First-principles data

formula; space group; case; theory; result
Nb6AlSb; Pm-3; on the lattice of Nb6AlGa; DFT (PBEsol); density of states within about 0.2 eV of the Fermi level 1.306 states/eV per atom
VB4; Immm; in the unit cell of MnB4; DFT (PBEsol); density of states within about 0.2 eV of the Fermi level 0.300 states/eV per atom
TiMnTe4; C2/m; pressurized to 8 GPa; r2SCAN+rVV10; "density of states within about 0.2 eV of the Fermi level 0.382 states/eV per atom; spin polarisation near the Fermi level 47.02 %; largest spin moment on one atom 3.511 μB"
TiPt7; P-6m2; -; MS-B86bl; density of states within about 0.2 eV of the Fermi level 1.145 states/eV per atom